Simulation summary

## Nb3CS2 [P-3m1]
MACE-MPA-0 (machine-learned potential) results
cell volume per atom: 14.4 Å³/atom

## Cd3ZnS3Se [Pm]
r²SCAN results
reciprocal of the direction-averaged inverse hole effective mass: 0.406 mₑ